Calculated properties

At the HSE06 level, F_O-P_Si in alpha-quartz silicon dioxide (space group P3_221, no. 154) (charge -1, spin 1/2, about C1 symmetry, nucleus: Si with 3 O at 1.67 to 1.71 Å, 1 F at 1.69 Å and 1 P at 2.47 Å, 2.47 Å from the atom with the most spin) (remark: this charge is never the stable one; the isotropic part lacks core polarization) shows a ²⁹Si a_iso of -534 MHz and an A_dip(²⁹Si) (A∥ = A_iso + 2A_dip) of -25.9 MHz.
At the DD-PBE0 on HSE06 geometries level, O_N-H_i in sinoite (disilicon dinitride oxide) (charge +1, spin 1/2, about C1 symmetry, nucleus: Si with 1 O at 1.62 Å and 3 N at 1.72 to 1.73 Å, 2.85 Å from the atom with the most spin) (remark: this charge is never the stable one; the isotropic part lacks core polarization) shows a ²⁹Si a_iso of -1.18 MHz and an A_dip(²⁹Si) (A∥ = A_iso + 2A_dip) of -0.54 MHz.
At the r²SCAN on HSE06 geometries level, N_C-O_i in 4H-silicon carbide (4H polytype, charge 0, spin 1/2, on the quasi-cubic site of C, about Cs symmetry, nucleus: Si with 1 O at 1.62 Å, 2 C at 1.85 Å and 1 N at 1.95 Å, with the most spin) (remark: this charge is never the stable one; the isotropic part lacks core polarization) shows a ²⁹Si a_iso of -276 MHz and an A_dip(²⁹Si) (A∥ = A_iso + 2A_dip) of -30.8 MHz.
According to DD-PBE0 on HSE06 geometries, interstitial Ru in diamond cubic Si (space group Fd-3m) (charge -1, spin 1/2, about D2d symmetry, nucleus: Si with 4 Si at 2.31 to 2.35 Å, 4.75 Å from the atom with the most spin, mean of 4 alike) (remark: the isotropic part lacks core polarization) has a ²⁹Si a_iso of 4.29 MHz and an A_dip(²⁹Si) (A∥ = A_iso + 2A_dip) of -0.06 MHz.
At the PBEsol on HSE06 geometries level, Si_N-V_N in β-silicon nitride (charge -3, spin 1/2, on the N site with 3 Si at a mean 1.74 Å and the N site with 3 Si at a mean 1.74 Å, about C1 symmetry, nucleus: Si with 4 N at 1.71 to 1.75 Å, 3.23 Å from the atom with the most spin) (remark: the isotropic part lacks core polarization) shows a ²⁹Si a_iso of -54.8 MHz and an A_dip(²⁹Si) (A∥ = A_iso + 2A_dip) of -2.63 MHz.
At the r²SCAN on HSE06 geometries level, C_Si-V_Si in zinc-blende Si0.5Ge0.5 (space group F-43m, no. 216) (an ordered alloy, charge -1, spin 1/2, about Cs symmetry, nucleus: Si with 4 Ge at 2.40 to 2.41 Å, 2.41 Å from the atom with the most spin, mean of 2 alike) (remark: the ground state is unsure; may be spin-contaminated; the isotropic part lacks core polarization) shows a ²⁹Si a_iso of -24.3 MHz and an A_dip(²⁹Si) (A∥ = A_iso + 2A_dip) of -5.80 MHz.